First-principles data

formula & case & theory & remark & result \\
\hline
amorphous Ti75Bi25 oxide & - & r2SCAN+rVV10 & a learned potential made the glass; this method failed its lab check; its conductivities tend to be low & Allen-Feldman thermal conductivity (600 K) 1.12 W/(m K) \\
amorphous Hf24.6Al10.2Sc6.1O29.5N29.5 & - & r2SCAN+rVV10 & a learned potential made the glass & electronic dielectric constant 5.41; static dielectric constant 22.8 \\
amorphous Zn-Sn-Al-Ga-O (cation ratio Zn:Sn:Al:Ga = 40:31:19:10) & - & r2SCAN+rVV10 & a learned potential made the glass & harmonic heat capacity (100 K) 0.194 J/(g K); harmonic heat capacity (150 K) 0.290 J/(g K); harmonic heat capacity (200 K) 0.365 J/(g K); harmonic heat capacity (250 K) 0.423 J/(g K); harmonic heat capacity (300 K) 0.466 J/(g K); harmonic heat capacity (400 K) 0.521 J/(g K) \\
amorphous Zn74Hf26 oxide & - & r2SCAN+rVV10 & a learned potential made the glass & density 6.875 g/cm³; Young's modulus 103.121 GPa; mean coordination of the cations 4.672; mean bond length 2.022 Å; formation energy -2.275 eV/atom \\
amorphous TiZr & - & DFT (r2SCAN) & a learned potential made the glass; this method failed its lab check & total thermal conductivity (100 K) 2.03 W/(m K); total thermal conductivity (150 K) 2.86 W/(m K); total thermal conductivity (200 K) 3.65 W/(m K); total thermal conductivity (250 K) 4.42 W/(m K); total thermal conductivity (400 K) 6.76 W/(m K); total thermal conductivity (500 K) 8.37 W/(m K) \\
amorphous Si66N26C8 at 2.588 g/cm³ & - & r2SCAN+rVV10 & a learned potential made the glass & harmonic heat capacity (500 K) 0.912 J/(g K); harmonic heat capacity (600 K) 0.956 J/(g K) \\
amorphous Se-Ge-As (36 at.% Ge and 20 at.% As, balance Se) & - & r2SCAN with HSE06's shift & a learned potential made the glass; this method failed a lab check: Tauc gap, between like materials & computed Tauc gap 1.011 eV \\
amorphous As49Se51 & - & r2SCAN+rVV10 & a learned potential made the glass & density 4.468 g/cm³; Young's modulus 16.971 GPa; mean coordination 2.487; mean bond length 2.439 Å; formation energy -0.018 eV/atom \\
amorphous La63Zr16Hf12Ti9 oxide & - & r2SCAN+rVV10 & a learned potential made the glass & mean Born charge (Hf) 4.84 e; mean Born charge (La) 4.16 e; mean Born charge (O) -2.60 e; mean Born charge (Ti) 4.33 e; mean Born charge (Zr) 4.94 e \\
amorphous Na2Si2O5 & chromium substitutional on silicon, mean over sites & hybrid DFT (HSE06) & this method missed its lab check; a learned potential made the glass; HSE06 spreads holes too much in silica; often inside a band & vertical level above valence band (charge 0 to -1) 5.35 eV; vertical level below conduction band (charge 0 to -1) -0.13 eV \\
amorphous Sb44Te56 & - & r2SCAN+rVV10 & a learned potential made the glass & electronic dielectric constant 22.5; static dielectric constant 53.7 \\
amorphous ITZO (Sn:In:Zn = 53:35:12) & - & r2SCAN+rVV10 & a learned potential made the glass; this method failed its lab check; its conductivities tend to be low & Allen-Feldman thermal conductivity at 300 K 0.815 W/(m K); thermal diffusivity at 300 K 0.324 mm²/s \\
amorphous Hf-Al-Zr-O (cation ratio Hf:Al:Zr = 64:29:7) & - & r2SCAN+rVV10 & a learned potential made the glass & density 7.76 g/cm³ \\
amorphous Nb2O5 & interstitial Ni & hybrid DFT (HSE06) & this method failed its lab check; a learned potential made the glass; the carrier often lies away from the defect & standard deviation over sites of the transition level above valence band (+1/0) 0.15 eV \\
amorphous Hf-Si-Al-O (cation ratio Hf:Si:Al = 55:26:19) & - & r2SCAN+rVV10 & a learned potential made the glass; this method failed its lab check; its conductivities tend to be low & Allen-Feldman thermal conductivity (100 K) 0.347 W/(m K); Allen-Feldman thermal conductivity (150 K) 0.480 W/(m K); Allen-Feldman thermal conductivity (200 K) 0.581 W/(m K); Allen-Feldman thermal conductivity (250 K) 0.657 W/(m K); Allen-Feldman thermal conductivity (400 K) 0.787 W/(m K); Allen-Feldman thermal conductivity (500 K) 0.830 W/(m K) \\
amorphous In2O3 & Ni on In's site, mean over sites & hybrid DFT (HSE06) & this method failed its lab check; a learned potential made the glass & transition level above valence band (0/-1) 1.44 eV; transition level below conduction band (0/-1) 0.68 eV \\